[r2SCAN+rVV10 with independent particles and HSE06's gap, where absorption reaches 1 per μm] NaReO2F4 (P-421m): photon energy at which the absorption coefficient reaches 1 μm⁻¹ = 5.05 eV